CoCl₂(101̄4) surface, reaction Co* + 2 Cl* + en(g) → Co vacancy + CoCl2(en)(g) (en = ethylenediamine) at a top Co atom (originally bonded to 5 Cl), surface area of 1.49 nm² per cell by ωB97M-V//r2SCAN+rVV10 (remark: not checked against measurements) => overall reaction energy per atom removed 0.98 eV
In₂O₃(111) (bixbyite, Ia-3, fluorinated surface, 3.4 F/nm²), reaction In* + 3 F* + 3 Zn(C2H5)2(g) → In vacancy + In(C2H5)3(g) + 3 ZnF(C2H5)(g) at a top In atom (originally bonded to 3 O and 3 F), surface area of 1.78 nm² per cell by HSE06-D3(BJ)//r2SCAN+rVV10 (remark: r2SCAN+rVV10 missed its lab check on which materials etch) => overall reaction energy per atom removed 5.05 eV
InF₃ bulk (space group R-3c), etch reaction InF3(s) + Hacac(g) → InF2(acac)(g) + HF(g) by r2SCAN+rVV10 => overall reaction energy per atom removed 2.72 eV
SnF₄(001) surface, reaction Sn* + 4 F* + 4 Hacac(g) → Sn vacancy + Sn(acac)4(g) + 4 HF(g) at a top Sn atom (originally bonded to 6 F), surface area of 1.65 nm² per cell by RPBE//r2SCAN+rVV10 (remark: r2SCAN+rVV10 missed its lab check on which materials etch) => overall reaction energy per atom removed 3.62 eV
Cu(111) with an adatom, reaction Cu* + HCOOH(g) → Cu(HCOO)(g) + 0.5 H2(g) at the added Cu atom (originally bonded to 3 Cu), 1.37 nm² cell by RPBE//r2SCAN+rVV10 (remark: not checked against measurements) => overall reaction energy per atom removed 1.65 eV
HfF₄(100) surface, reaction Hf* + 4 F* + 3 HBr(g) → Hf vacancy + HfFBr3(g) + 3 HF(g) at a top Hf atom (originally bonded to 6 F), surface area of 1.52 nm² per cell by rev-vdW-DF2//r2SCAN+rVV10 (remark: r2SCAN+rVV10 missed its lab check on which materials etch) => overall reaction energy per atom removed 3.35 eV
rutile SnO₂(110) fluorinated to a coverage of 9.3 F atoms/nm², reaction Sn* + 4 F* + 2 CH4(g) → Sn vacancy + SnF2(CH3)2(g) + 2 HF(g) at a top Sn atom (originally bonded to 5 O and 1 F), surface area of 1.29 nm² per cell by RPBE//r2SCAN+rVV10 (remark: r2SCAN+rVV10 missed its lab check on which materials etch; sensitive to the slab's thickness) => overall reaction energy per atom removed 3.66 eV
LiF(100) surface, reaction Li* + F* + NH3(g) → Li vacancy + LiF(NH3)(g) at a top Li atom (originally bonded to 5 F), surface area of 1.18 nm² per cell by RPBE//r2SCAN+rVV10 (remark: not checked against measurements) => overall reaction energy per atom removed 2.41 eV
amorphous HfF4, reaction Hf* + 4 F* + 2 CO(g) → Hf vacancy + HfF4(CO)2(g) at a top Hf atom (originally bonded to 6 F), 1.39 nm² cell by rev-vdW-DF2//r2SCAN+rVV10 (remark: not checked against measurements; one site of one small amorphous model) => overall reaction energy per atom removed 1.73 eV
surface-fluorinated α-Al₂O₃(0001), 10.2 F nm⁻², reaction Al* + 3 F* + CO(g) → Al vacancy + AlF3(CO)(g) at a top Al atom (originally bonded to 3 F and 3 O), reconstructed surface, 1.37 nm² cell by RPBE//r2SCAN+rVV10 (remark: not checked against measurements; the starting site has a lower form; the surface has many rebuilt forms, and lower ones may exist) => overall reaction energy per atom removed 2.34 eV
Cl-covered monoclinic HfO₂(1̄11), 9.2 Cl atoms/nm², reaction Hf* + 4 Cl* + THF(g) → Hf vacancy + HfCl4(THF)(g) at a top Hf atom (originally bonded to 4 O and 3 Cl), surface area of 1.31 nm² per cell by rev-vdW-DF2//r2SCAN+rVV10 (remark: not checked against measurements; includes the strain of a crowded layer; may include a rearrangement of the surface) => overall reaction energy per atom removed -0.06 eV
ScF₃(100) surface at a six-coordinate site, reaction Sc* + 3 F* + 2 Al(CH3)3(g) → Sc vacancy + ScF(CH3)2(g) + 2 AlF(CH3)2(g) at a top Sc atom (originally bonded to 6 F), surface area of 1.62 nm² per cell by ωB97M-V//r2SCAN+rVV10 (remark: r2SCAN+rVV10 missed its lab check on which materials etch; includes a rearrangement of the surface; the vacancy's form may be peculiar to r2SCAN+rVV10) => overall reaction energy per atom removed 5.58 eV
glassy ZrF₄, reaction Zr* + 4 F* + SiCl4(g) → Zr vacancy + ZrF3Cl(g) + SiFCl3(g) at a top Zr atom (originally bonded to 6 F), surface area of 1.39 nm² per cell by r2SCAN+rVV10 (remark: this method missed its lab check on which materials etch; one site of one small amorphous model) => overall reaction energy per atom removed 2.63 eV
Ru(0001) surface with an adatom, reaction Ru* + 2 Hhfac(g) → Ru(hfac)2(g) + H2(g) at the added Ru atom (originally bonded to 3 Ru), surface area of 1.57 nm² per cell by RPBE//r2SCAN+rVV10 (remark: not checked against measurements; its electronic state is in doubt) => overall reaction energy per atom removed 0.57 eV
δ-ZnCl2(100), reaction Zn* + 2 Cl* + HCOOH(g) → Zn vacancy + ZnCl(HCOO)(g) + HCl(g) at a top Zn atom (originally bonded to 4 Cl), 1.82 nm² cell by ωB97M-V//r2SCAN+rVV10 (remark: r2SCAN+rVV10 missed its lab check on which materials etch) => overall reaction energy per atom removed 2.99 eV
AlF₃/α-AlF₃(011̄2) with one AlF₃ unit added, reaction Al* + 3 F* + 2 Hhfac(g) → AlF(hfac)2(g) + 2 HF(g) at the added Al atom (originally bonded to 5 F), surface area of 1.92 nm² per cell by r2SCAN+rVV10 (remark: this method missed its lab check on which materials etch) => overall reaction energy per atom removed 2.44 eV
fluorinated β-Ga₂O₃(010) with 11.6×10¹⁴ F/cm², reaction Ga* + 3 F* + 2 HCOOH(g) → Ga vacancy + GaF(HCOO)2(g) + 2 HF(g) at a top Ga atom (originally bonded to 3 F and 2 O), surface area of 1.37 nm² per cell by HSE06-D3(BJ)//r2SCAN+rVV10 (remark: r2SCAN+rVV10 missed its lab check on which materials etch; the surface is metastable, as it has a lower form) => overall reaction energy per atom removed 3.82 eV
bulk NiCl2 (space group R-3m), etch reaction NiCl2(s) + DME(g) → NiCl2(DME)(g) (DME = 1,2-dimethoxyethane) by ωB97M-V//r2SCAN+rVV10 (remark: only r2SCAN+rVV10 has a lab check's verdict) => overall reaction energy per atom removed 1.09 eV
Ag(111) with an adatom, reaction Ag* + HI(g) + PMe3(g) → AgI(PMe3)(g) + 0.5 H2(g) at the added Ag atom (originally bonded to 3 Ag), 1.80 nm² cell by r2SCAN+rVV10 (remark: not checked against measurements) => overall reaction energy per atom removed -1.27 eV
YF₃ bulk (space group Pnma), etch reaction YF3(s) + 2 HCl(g) → YFCl2(g) + 2 HF(g) by RPBE//r2SCAN+rVV10 (remark: only r2SCAN+rVV10 has a lab check's verdict) => overall reaction energy per atom removed 2.76 eV
ZnF₂(110) surface, reaction Zn* + 2 F* + SiI4(g) → Zn vacancy + ZnFI(g) + SiFI3(g) at a top Zn atom (originally bonded to 5 F), surface area of 1.65 nm² per cell by ωB97M-V//r2SCAN+rVV10 (remark: r2SCAN+rVV10 missed its lab check on which materials etch) => overall reaction energy per atom removed 2.31 eV
FeCl₂(101̄4) surface, reaction Fe* + 2 Cl* + Hacac(g) → Fe vacancy + FeCl(acac)(g) + HCl(g) at a top Fe atom (originally bonded to 5 Cl), surface area of 1.50 nm² per cell by rev-vdW-DF2//r2SCAN+rVV10 (remark: r2SCAN+rVV10 missed its lab check on which materials etch; includes a rearrangement of the surface; its electronic state is in doubt; the vacancy's form may be peculiar to r2SCAN+rVV10) => overall reaction energy per atom removed 1.23 eV
GaF₃(011̄2) plus one GaF₃ unit, reaction Ga* + 3 F* + 2 SiCl4(g) → GaFCl2(g) + 2 SiFCl3(g) at the added Ga atom (originally bonded to 6 F), surface area of 2.01 nm² per cell by ωB97M-V//r2SCAN+rVV10 (remark: r2SCAN+rVV10 missed its lab check on which materials etch) => overall reaction energy per atom removed 0.94 eV
clean (100) surface of CoO, reaction Co* + 2 Hacac(g) → Co vacancy holding 2 H + Co(acac)2(g) at a top Co atom (originally bonded to 5 O), surface area of 1.42 nm² per cell by HSE06-D3(BJ)//r2SCAN+rVV10 (remark: r2SCAN+rVV10 missed its lab check on which materials etch; a structure isn't fully relaxed; another spin state is close in energy) => overall reaction energy per atom removed -0.17 eV
LaF3(0001), reaction La* + 3 F* + 3 HI(g) → La vacancy + LaI3(g) + 3 HF(g) at a top La atom (originally bonded to 9 F), 1.33 nm² cell by rev-vdW-DF2//r2SCAN+rVV10 (remark: r2SCAN+rVV10 missed its lab check on which materials etch) => overall reaction energy per atom removed 5.86 eV
LaCl₃(101̄0) surface, reaction La* + 3 Cl* + CH3COOH(g) → La vacancy + LaCl2(CH3COO)(g) + HCl(g) at a top La atom (originally bonded to 8 Cl), surface area of 1.96 nm² per cell by rev-vdW-DF2//r2SCAN+rVV10 (remark: r2SCAN+rVV10 missed its lab check on which materials etch) => overall reaction energy per atom removed 4.20 eV
bulk MgO (space group Fm-3m), etch reaction MgO(s) + 2 HCl(g) + 2 PMe3(g) → MgCl2(PMe3)2(g) + H2O(g) by ωB97M-V//r2SCAN+rVV10 (remark: only r2SCAN+rVV10 has a lab check's verdict) => overall reaction energy per atom removed -0.55 eV
clean w-ZnO(101̄0), reaction Zn* + 2 HCl(g) + PEt3(g) → Zn vacancy holding 2 H + ZnCl2(PEt3)(g) at a top Zn atom (originally bonded to 3 O), surface area of 1.34 nm² per cell by rev-vdW-DF2//r2SCAN+rVV10 (remark: not checked against measurements) => overall reaction energy per atom removed -2.33 eV
MgCl₂ bulk (space group R-3m), etch reaction MgCl2(s) + CH3CN(g) → MgCl2(CH3CN)(g) by RPBE//r2SCAN+rVV10 (remark: only r2SCAN+rVV10 has a lab check's verdict) => overall reaction energy per atom removed 0.65 eV
Y₂O₃(111) (bixbyite, Ia-3, fluorinated surface, 3.1 F/nm²), reaction Y* + 3 F* + HCOOH(g) → Y vacancy + YF2(HCOO)(g) + HF(g) at a top Y atom (originally bonded to 3 O and 3 F), surface area of 1.94 nm² per cell by RPBE//r2SCAN+rVV10 (remark: r2SCAN+rVV10 missed its lab check on which materials etch) => overall reaction energy per atom removed 5.86 eV
glassy AlOF, reaction Al* + 3 F* + 3 HI(g) → Al vacancy + AlI3(g) + 3 HF(g) at a top Al atom (originally bonded to 4 F and 2 O), reconstructed surface, 1.39 nm² cell by ωB97M-V//r2SCAN+rVV10 (remark: r2SCAN+rVV10 missed its lab check on which materials etch; one site of one small amorphous model) => overall reaction energy per atom removed 6.37 eV
fluorinated monoclinic HfO2(-111), with 18.3 F per nm², reaction Hf* + 4 F* + 3 SiCl4(g) → Hf vacancy + HfFCl3(g) + 3 SiFCl3(g) at a top Hf atom (originally bonded to already come out onto the surface, 6.3 Å from its site, and has 6 F), in a rebuilt form of the surface, 1.31 nm² cell by RPBE//r2SCAN+rVV10 (remark: r2SCAN+rVV10 missed its lab check on which materials etch; the surface has many rebuilt forms, and lower ones may exist; the surface is metastable, as it has a lower form) => overall reaction energy per atom removed 0.32 eV